NiSi(010) surface step SiCl2CH2CHCH2(ad) → SiClCH2CHCH2(ad) + Cl(ad) (Ni/Si-terminated, cell edges b < a < c) / r2SCAN+rVV10//rev-vdW-DF2 (remark: the same calculation in rev-vdW-DF2 missed its lab check) / activation barrier from the adsorbed reactant 0.37 eV
F monomer on Pt(100) / r2SCAN+rVV10 (remark: not checked against measurements) / adsorption energy from the free atom (negative if bound) -3.395 eV
lone Ti adatom on stepped Al(111) at the B step (triangular microfacet) / transition-state theory on r2SCAN+rVV10 (remark: this method missed its lab check on barriers; the adatom is metastable, as it's lower once it enters or rearranges the surface; functionals disagree on its spin) / rate per path of descending the step by a hop (25 °C) 21 s⁻¹ / rate per path of descending the step by a hop (100 °C) 3600 s⁻¹ / rate per path of descending the step by a hop (250 °C) 1.3e+06 s⁻¹ / rate per path of descending the step by a hop (400 °C) 3.3e+07 s⁻¹
amorphous In-Ga-Zn-O (In:Ga:Zn = 1:1:2), O atom (neighbours Zn at 1.90 Å (which has 4 O), Zn at 1.93 Å (4 O), In at 2.14 Å (5 O)), quenched structure 5, no defects, broadening of 1 eV, energy axis shifted so the ZnO peak matches experiment / r2SCAN with a full core hole (remark: not checked against measurements; a learned potential made the glass) / peak cross-section of the O K-edge absorption (1st of 3 peaks) 0.82 Mb / peak cross-section of the O K-edge absorption (2nd of 3 peaks) 0.95 Mb / peak cross-section of the O K-edge absorption (3rd of 3 peaks) 0.38 Mb
SiH2Cl2(ads) → SiHCl2(ads) + H(ads) on RhSi(011) (MnP structure, b < a < c), Si termination, Si precoverage 12.6 nm⁻², surface cell area 1.58 nm² / RPBE//rev-vdW-DF2 (remark: not checked against measurements; the search may have missed a lower arrangement of the layer) / reaction energy (each species adsorbed separately) -0.71 eV
RP-phase Ca4Ti3O10, (001) film at +2% biaxial strain, space group Pc, the ideal Ruddlesden-Popper cell's axes a ≤ b, single domain at 0 K and fixed strain / GGA-PBEsol (remark: the same calculation in r2SCAN+rVV10 missed its lab check; the Ruddlesden-Popper cell can't hold tilts that may lower it; the cell is polar, so this may be a frozen ferroelectric's response) / lowest principal static permittivity 29.2 / middle principal static permittivity 74.8 / highest principal static permittivity 80.3
a single Si adatom on Mg(0001) / r2SCAN+rVV10 / energy change on exchange with a surface atom -0.606 eV
m-ZrO2, Ga_Zr–Ta_Zr complex, -1 charge state, S = 1/2, symmetry close to C1 / r2SCAN on HSE06 geometries / net spin on all the Ga atoms 0.00 electrons / net spin on all the O atoms 0.25 electrons / net spin on all the Ta atoms 0.55 electrons / net spin on all the Zr atoms 0.19 electrons